Calculations on Ag migration by the interstitial mechanism in NbN (space group P-6m2) with DFT-r2SCAN yield a QTAIM charge of Ag in the ground-state configuration of -0.25 e, a magnetic moment of Ag in the lowest-energy state of 0 μ_B, a relaxation volume in the lowest-energy state of 24.0 Å³, a d_min(Ag-N) in the lowest-energy configuration of 1.99 Å and a d_min(Ag-Nb) in the lowest-energy configuration of 2.43 Å.
With DFT-r2SCAN, we obtain for interstitial silver diffusion in cubic ruthenium monosilicide (space group Pm-3m, #221) a Bader charge on Ag at the saddle point of -0.69 e, a μ(Ag) at the transition state of 0 μ_B, a saddle-point relaxation volume of 32.4 Å³, a minimum Ag-Si distance at the transition state of 2.20 Å and a minimum Ag-Ru distance at the transition state of 2.41 Å.